{"formula": "reaction Rh(CH2CHCHCH2)(Cp)* → Rh(cyclo[CCHCHCHCH])(CH2CHCHCH2)* + H* on Rh(111) precovered with 12.7 H per nm²", "case": "1.57 nm² cell", "xc": "harmonic transition-state theory on r2SCAN+rVV10//rev-vdW-DF2", "remark": "the same calculation in rev-vdW-DF2 missed its lab check on clean surfaces' barriers; the barrier may be too high, as the path starts above the reactants' lowest state; the slab's lower magnetic state isn't used; may be too fast, as any rise to the separated fragments isn't counted", "log10 of the reaction probability per collision from the gas (300 °C, if the layer doesn't block it)": 0.0}
{"formula": "monoclinic ZrO2", "sg": "P21/c", "case": "La on Zr's site next to Ta on Zr's site, charge +1, spin 1/2, about C1 symmetry, nucleus: Zr with 7 O at 2.01 to 2.71 Å, 2.71 Å from the atom with the most spin", "xc": "HSE", "remark": "hardly checked against measurements for such a metal; a lower, rearranged state exists; the isotropic part is numerically unsure by about 3 MHz; the isotropic part lacks core polarization", "principal ⁹¹Zr hyperfine value (smallest in size) [MHz]": 8.23, "principal ⁹¹Zr hyperfine value (middle in size) [MHz]": 9.04, "principal ⁹¹Zr hyperfine value (largest in size) [MHz]": 10.2}